Computed values

Q: What does rev-vdW-DF2 give for NH$_{2}$(ads) on NH-precovered Ru(0001) with a NH areal density of 9.8 × 10^14 cm⁻² (surface cell area 1.02 nm²) (remark: the layer rearranges into a higher form than its reference, and a lower one may exist)?
A: The net Bader charge on the adsorbate is -0.37 e, the work function change on adsorption is -0.23 eV and the highest harmonic wavenumber of the adsorbate is 3416 cm-1.

Q: What does r²SCAN-D4/SMD//B3LYP-D4 give for the aqueous cleavage of the Si-O bond of Si(CH2Cl)(OH)2-OSiH3 (a cluster model of a low-k film or a silane's monolayer) by OH⁻ (3 further explicit waters, etchant at 1 mol/L, associative path) (remark: this method missed its lab check)?
A: The Gibbs energy barrier at 25 °C (largest rise from the reactants or any minimum reached first) is 55.1 kJ/mol and the log10 of the Eyring rate per bond in s⁻¹ (25 °C, 1 mol/L of etchant) is 3.1.